Calculated properties

tetragonal Al$_{2}$Ag$_{6}$Ni in #139, (109) face, non-spin-polarized / r²SCAN / work function Φ 4.50 eV
orthorhombic NiNbB in #63, (150) face, non-spin-polarized / r²SCAN / work function Φ 4.49 eV
trigonal Ir$_{5}$RuLa$_{2}$ in #164, (01$\bar{1}$2) face / r²SCAN+rVV10 / work function Φ 3.70 eV
tetragonal Sc$_{4}$P$_{3}$ in #139, (100) face / r²SCAN / work function Φ 3.72 eV
hexagonal W$_{2}$Ta$_{3}$Ti$_{2}$N$_{8}$ in #194, (0001) face / r²SCAN / work function Φ 6.90 eV
Pt2CuAg in R-3m, (10-14) surface / r²SCAN+rVV10 / work function Φ 5.19 eV
trigonal Al$_{3}$Cu$_{2}$ in #164, (11$\bar{2}$0) face / r²SCAN / work function Φ 4.56 eV
D022 titanium trialuminide, (101) face / r²SCAN / work function Φ 4.38 eV
trigonal CoFe$_{2}$ in #164, (10$\bar{1}$2) face / r²SCAN / work function Φ 4.88 eV
tetragonal Ru$_{2}$ThGe$_{2}$ in #139, (105) face / r²SCAN / work function Φ 3.72 eV
cubic NbTa$_{3}$ in #225, (210) face / r²SCAN+rVV10 / work function Φ 4.17 eV
orthorhombic Pt$_{2}$Ta in #63, (110) face / r²SCAN / work function Φ 4.11 eV
Sc2GeAs in R-3m, (10-14) surface / r²SCAN / work function Φ 4.50 eV
hexagonal Th$_{2}$InLa$_{3}$N$_{4}$ in #194, (10$\bar{1}$8) face / r²SCAN / work function Φ 2.51 eV
cubic Mo$_{3}$Sb in #223, (110) face / PBEsol / work function Φ 4.41 eV
tetragonal Ga$_{2}$Pd$_{2}$Ca in #139, (001) face / r²SCAN / work function Φ 2.71 eV